Calculated properties

HSE06 predicts that the Nb-H pair (Nb_{Hf}–Hᵢ) in m-HfO₂ (charge -1, spin 1/2, about C1 symmetry, nucleus: Hf with 7 O at 2.01 to 2.27 Å, 3.9 Å from the atom with the most spin) has an atomic spin population (Voronoi partitioning) of 0.005 electrons and an atomic d spin population ρd (PAW sphere) of 0.005 electrons.

DD-PBE0 on HSE06 geometries gives the As-Be pair (As_{Si}–Be_{Si}) in 4H-SiC (4H polytype, charge 0, spin 1/2, on the hexagonal site of Si and the quasi-cubic site of Si, about C1 symmetry, nucleus: Si with 4 C at 1.86 to 1.90 Å, 1.86 Å from the atom with the most spin, the 2nd highest in isotropic coupling's size of 3 such) an atomic spin population (Voronoi partitioning) of 0.007 electrons.